Simulation summary

r2SCAN+rVV10//rev-vdW-DF2 gives B adlayer on the Mo(111) surface (slab cell with a surface area of 1.2 nm²) (remark: the surface itself rearranges) a mean reaction energy per adsorbate for forming the adlayer from BH3(g) and H2(g), at 14.1 nm⁻² of -1.79 eV.

rev-vdW-DF2 gives CN/Ru(0001) (slab cell with a surface area of 1.02 nm²) an average formation energy per adsorbate at a coverage of 8.8 nm⁻², relative to gas-phase CH4, NH3 and H2 of 2.30 eV, an average formation energy per adsorbate at a coverage of 9.8 nm⁻², relative to gas-phase CH4, NH3 and H2 of 2.47 eV and an average formation energy per adsorbate at a coverage of 13.8 nm⁻², relative to gas-phase CH4, NH3 and H2 of 3.16 eV.